{"compound": "SrPt6B2", "space_group": "P6/mmm", "method": "MS2", "density of states within about 0.2 eV of the Fermi level [states/eV per atom]": 0.277}
{"compound": "Zr4RuCu", "space_group": "Cmmm", "system": "+1% biaxial strain in the (100) plane", "method": "AM05", "density of states within about 0.2 eV of the Fermi level [states/eV per atom]": 0.646, "energy relative to the unstrained cell [meV/atom]": 2.128, "mean in-plane stress, positive in tension [GPa]": 1.931}
{"compound": "BaYIn2", "space_group": "P4/mmm", "method": "AM05", "density of states within about 0.2 eV of the Fermi level [states/eV per atom]": 0.714, "mean Fermi velocity [10⁵ m/s]": 4.222}
{"compound": "TaPt2", "space_group": "Immm", "method": "HSE06", "density of states within about 0.2 eV of the Fermi level [states/eV per atom]": 0.419, "mean Fermi velocity [10⁵ m/s]": 7.422}
{"compound": "NbRuMo2", "space_group": "Imm2", "method": "HSE06", "density of states within about 0.2 eV of the Fermi level [states/eV per atom]": 0.661, "mean Fermi velocity [10⁵ m/s]": 5.223}
{"compound": "SnGe4C", "space_group": "I-4m2", "system": "biaxially strained by -0.75% in the (001) plane", "method": "PBEsol", "remark": "doubtful: the average over energy may be far from the value at the Fermi level itself, and can even change the other way", "density of states within about 0.2 eV of the Fermi level [states/eV per atom]": 0.252}
{"compound": "BaHgSbH", "space_group": "P4/nmm", "system": "using the BaHgAsH cell parameters", "method": "r2SCAN", "density of states within about 0.2 eV of the Fermi level [states/eV per atom]": 0.127}
{"compound": "NbRuSi", "space_group": "P-6m2", "system": "using the NbRuGe cell parameters", "method": "rev-vdW-DF2", "density of states within about 0.2 eV of the Fermi level [states/eV per atom]": 0.581, "mean Fermi velocity [10⁵ m/s]": 5.034}
{"compound": "TiMnTe4", "space_group": "P-3m1", "system": "+0.75% shear strain between [11-20] and [0001]", "method": "rVV10", "density of states within about 0.2 eV of the Fermi level [states/eV per atom]": 0.628, "spin polarisation near the Fermi level [%]": -13.59, "largest spin moment on one atom [μB]": 3.007, "energy relative to the unstrained cell [meV/atom]": 0.068, "shear stress [GPa]": 0.104}
{"compound": "HfMoNi2Ge4", "space_group": "P4mm", "method": "HSE06", "remark": "doubtful: the cells may be in different spin or electronic states, so their differences needn't come from the stated change", "density of states within about 0.2 eV of the Fermi level [states/eV per atom]": 0.277}
{"compound": "CuAl", "space_group": "P4/mmm", "method": "r2SCAN", "density of states within about 0.2 eV of the Fermi level [states/eV per atom]": 0.270, "mean Fermi velocity [10⁵ m/s]": 8.983}
{"compound": "GaB4P5", "space_group": "R3m", "method": "TM", "density of states within about 0.2 eV of the Fermi level [states/eV per atom]": 0.108}
{"compound": "ScAu2Sn", "space_group": "P4/mmm", "method": "SCAN", "density of states within about 0.2 eV of the Fermi level [states/eV per atom]": 0.473, "mean Fermi velocity [10⁵ m/s]": 7.590}
{"compound": "Ni6SiAs", "space_group": "P4/mmm", "system": "using the Ni6SiSb cell parameters", "method": "HISS", "remark": "doubtful: the average over energy may be far from the value at the Fermi level itself, and can even change the other way", "density of states within about 0.2 eV of the Fermi level [states/eV per atom]": 0.296}
{"compound": "Au3Pd2In", "space_group": "P-6m2", "method": "LDA", "density of states within about 0.2 eV of the Fermi level [states/eV per atom]": 0.408}
{"compound": "Ti4V", "space_group": "I4/m", "method": "PBEsol", "density of states within about 0.2 eV of the Fermi level [states/eV per atom]": 1.897}
{"compound": "MnCo", "space_group": "Pmma", "system": "biaxially strained by +0.5% in the (001) plane", "method": "r2SCAN", "density of states within about 0.2 eV of the Fermi level [states/eV per atom]": 0.853, "mean Fermi velocity [10⁵ m/s]": 3.076, "energy relative to the unstrained cell [meV/atom]": 1.090, "mean in-plane stress, positive in tension [GPa]": 3.214}
{"compound": "BaSrZn", "space_group": "F-43m", "method": "AM05", "density of states within about 0.2 eV of the Fermi level [states/eV per atom]": 1.446, "mean Fermi velocity [10⁵ m/s]": 2.913}
{"compound": "Fe2NiPd", "space_group": "Cmmm", "method": "r2SCAN", "density of states within about 0.2 eV of the Fermi level [states/eV per atom]": 0.608, "mean Fermi velocity [10⁵ m/s]": 4.836, "spin polarisation near the Fermi level [%]": -56.84, "shear modulus (Hill average) [GPa]": 76.24, "Young's modulus (Hill average) [GPa]": 200.7, "largest spin moment on one atom [μB]": 3.118}
{"compound": "V4ZnGeC2", "space_group": "P-6m2", "method": "TM", "density of states within about 0.2 eV of the Fermi level [states/eV per atom]": 0.592}
{"compound": "NiAs-type niobium(II) sulfide", "space_group": "P63/mmc", "system": "biaxially strained by +3% in the (10-10) plane", "method": "vdW-DF3-opt1", "density of states within about 0.2 eV of the Fermi level [states/eV per atom]": 0.700, "mean Fermi velocity [10⁵ m/s]": 5.012, "energy relative to the unstrained cell [meV/atom]": 24.20, "mean in-plane stress, positive in tension [GPa]": 8.612}
{"compound": "AlZrSiN", "space_group": "P63mc", "method": "HSE06", "density of states within about 0.2 eV of the Fermi level [states/eV per atom]": 0.467}
{"compound": "Hf2ZrTiN4", "space_group": "P4mm", "method": "r²SCAN+SOC", "density of states within about 0.2 eV of the Fermi level [states/eV per atom]": 0.344}
{"compound": "Sc2SnP", "space_group": "Cmcm", "method": "HSE06", "density of states within about 0.2 eV of the Fermi level [states/eV per atom]": 0.289, "shear modulus (Hill average) [GPa]": 50.46, "Young's modulus (Hill average) [GPa]": 126.7, "Poisson's ratio (Hill average)": 0.255, "longitudinal speed of sound in a polycrystal [km/s]": 5.734, "transverse speed of sound in a polycrystal [km/s]": 3.288}
{"compound": "Ba2PtAu", "space_group": "Amm2", "system": "at 6 GPa", "method": "r²SCAN+SOC", "density of states within about 0.2 eV of the Fermi level [states/eV per atom]": 0.546, "mean Fermi velocity [10⁵ m/s]": 5.179}
{"compound": "Cu2NiO2", "space_group": "R-3m", "method": "rev-vdW-DF2", "density of states within about 0.2 eV of the Fermi level [states/eV per atom]": 0.462, "spin polarisation near the Fermi level [%]": 62.52, "largest spin moment on one atom [μB]": 0.827}
{"compound": "TiRhPtIn", "space_group": "I-4m2", "system": "using the ScRhPtIn cell parameters", "method": "HSE12s", "density of states within about 0.2 eV of the Fermi level [states/eV per atom]": 0.299, "mean Fermi velocity [10⁵ m/s]": 3.461}
{"compound": "W2NbSb", "space_group": "P42/mmc", "method": "HSE03+SOC", "density of states within about 0.2 eV of the Fermi level [states/eV per atom]": 0.464}
{"compound": "LaNiAuGa", "space_group": "R3m", "method": "PBEsol", "density of states within about 0.2 eV of the Fermi level [states/eV per atom]": 0.629, "mean Fermi velocity [10⁵ m/s]": 4.457, "shear modulus (Hill average) [GPa]": 27.63, "Young's modulus (Hill average) [GPa]": 75.52, "elastic constant C11 [GPa]": 143.9, "elastic constant C12 [GPa]": 79.44}
{"compound": "Ta2MoCO2", "space_group": "Pm", "system": "using the Ta2MoCN2 cell parameters", "method": "vdW-DF3-opt1", "density of states within about 0.2 eV of the Fermi level [states/eV per atom]": 0.609}
{"compound": "TiRhAl", "space_group": "P63/mmc", "method": "HISS", "density of states within about 0.2 eV of the Fermi level [states/eV per atom]": 0.470}
{"compound": "Hf4N", "space_group": "Pm-3m", "system": "-0.75% uniaxial strain along [001]", "method": "PBEsol", "density of states within about 0.2 eV of the Fermi level [states/eV per atom]": 0.843, "energy relative to the unstrained cell [meV/atom]": 0.582, "uniaxial stress, positive in tension [GPa]": -1.475}